DFT results

Within r2SCAN+rVV10, AlMeCl2 adsorbed on bare Si(100), with buckled dimers (p(2×2)) (molecular adsorbate, areal density 0.85 nm⁻²) (remark: this method missed its lab check; counts from the monomer, though the vapour can be largely dimers; at best metastable, as a reacted form is lower in r2SCAN+rVV10) is found to have a ΔE<sub>ads</sub> (negative means binding) of -2.17 eV.

Within vdW-DF2, Nb(NMe2)5 adsorbed on bare Cu(111) (molecular adsorbate, areal density 0.67 nm⁻²) (remark: the same calculation in r2SCAN+rVV10 missed its lab check) is found to have a ΔE<sub>ads</sub> (negative means binding) of -0.79 eV.

hydroxylated bixbyite Y<sub>2</sub>O<sub>3</sub>(111) (3.1 bridging OH per nm²) with adsorbed HfCl<sub>4</sub> (molecular adsorbate, areal density 0.52 nm⁻²) was studied in HSE06-D3//r2SCAN+rVV10 (remark: not checked against measurements; at best metastable, as a reacted form is lower in r2SCAN+rVV10; a bond of the surface opens), where its ΔE<sub>ads</sub> (negative means binding) equals -3.94 eV.

Within RPBE-D3//r2SCAN+rVV10, HF/α-quartz SiO<sub>2</sub>(0001) (9.7 F nm⁻²) (molecular adsorbate, areal density 0.70 nm⁻²) (remark: not checked against measurements) is found to have a ΔE<sub>ads</sub> (negative means binding) of -0.18 eV.

CH3NCH2 adsorbed on Si-terminated tetragonal MoSi2(112) precovered with 1.6 N(CH3)2 per nm² (lateral cell area: 1.24 nm²) was studied in RPBE//rev-vdW-DF2 (remark: the same calculation in rev-vdW-DF2 missed its lab check on clean surfaces), where its binding energy to the surface (negative if bound) equals -0.68 eV and its shift in adsorption energy vs. the clean surface (positive if weaker) equals 0.16 eV.

cyclo[CH(CH(CH3)2)CH2CH2CH(CH3)CH2CH2] adsorbed on Ru(10-11) was studied in r2SCAN+rVV10//rev-vdW-DF2 (remark: the same calculation in rev-vdW-DF2 missed its lab check), where its binding energy to the surface (negative if bound) equals -1.53 eV and its formation energy w.r.t. CH<sub>4</sub>(g) + H<sub>2</sub>(g) equals 5.57 eV.

Within RPBE//rev-vdW-DF2, NO adsorbed at the Ni-terminated (100) face of δ-Ni<sub>2</sub>Si, with axes b < a < c (remark: the same calculation in rev-vdW-DF2 missed its lab check) is found to have a binding energy to the surface (negative if bound) of -1.77 eV and a formation energy relative to NH<sub>3</sub>(g), H<sub>2</sub>O(g) and H<sub>2</sub>(g) of 2.33 eV.

RuCl2(CO)3 adsorption on Ru/Si-terminated CsCl-type RuSi(110) was studied in RPBE//rev-vdW-DF2 (remark: the same calculation in rev-vdW-DF2 missed its lab check), where its binding energy to the surface (negative if bound) equals -1.18 eV and its ΔE<sub>f</sub> (vs. Ru(s), CH<sub>4</sub>(g), H<sub>2</sub>O(g), HCl(g), H<sub>2</sub>(g)) equals 4.92 eV.

SF<sub>4</sub> adsorbed on a β-Si<sub>3</sub>N<sub>4</sub>(0001) surface terminated with 6.0 NH<sub>2</sub> nm⁻² and 6.0 NH nm⁻² (molecular adsorbate, areal density 0.67 nm⁻²) was studied in r2SCAN+rVV10 (remark: not checked against measurements), where its ΔE<sub>ads</sub> (negative means binding) equals -0.67 eV.

TaF<sub>4</sub>_ad on N-term. ε-TaN(10-11) was studied in r2SCAN+rVV10//rev-vdW-DF2 (remark: the same calculation in rev-vdW-DF2 missed its lab check), where its binding energy to the surface (negative if bound) equals -4.91 eV and its reaction energy of formation from solid tantalum, gaseous HF and gaseous H<sub>2</sub> equals -8.04 eV.

Within optB88-vdW//rev-vdW-DF2, AlF<sub>3</sub>(ads) on Mo(111) (remark: the same calculation in rev-vdW-DF2 missed its lab check) is found to have a binding energy to the surface (negative if bound) of -3.20 eV and a reaction energy of formation from solid aluminum, gaseous HF and gaseous H<sub>2</sub> of -7.27 eV.

Within rev-vdW-DF2//r2SCAN+rVV10, CN on hydroxylated α-Al<sub>2</sub>O<sub>3</sub>(0001) with 15.3 bridging OH per nm² (molecular adsorbate, areal density 0.73 nm⁻²) (remark: not checked against measurements) is found to have a ΔE<sub>ads</sub> (negative means binding) of -1.18 eV.